Simulation summary

With rVV10, we obtain for the gallium tin selenide GaSnSe3 (#162) a lowest optical-branch frequency at the BZ center (negative for an imaginary mode) of 28.35 cm-1. Calculations on the magnesium zinc selenide MgZnSe2 (#156) with DFT (PBEsol) yield a bulk modulus B0 of 55 GPa.